ScNbO4 in C2/m
functional: r²SCAN+D3(BJ)-ATM
CBM effective mass: 1.03 m0

LiFeF6 in R-3
functional: AK13
remark: doubtful
CBM effective mass: 8.36 m0

ScAuO2 in P63/mmc, -0.5% (0001) biaxial strain
functional: DFT-PBEsol
CBM effective mass: 0.61 m0

BaSr2W2O9 in R3m
functional: DFT (LDA)
CBM effective mass: 0.80 m0

LiCuInAlTeS3 in P1
functional: DFT-PBEsol
CBM effective mass: 0.22 m0

Cs2PdCl4 (cesium tetrachloropalladate(II)) in P4/mmm
functional: AM05
remark: doubtful
CBM effective mass: 1.93 m0

ordered Al2Se1.5S1.5 in P1
functional: AM05
CBM effective mass: 0.26 m0

LiAgTa2O6 in R3
functional: vdW-DF-cx
CBM effective mass: 0.86 m0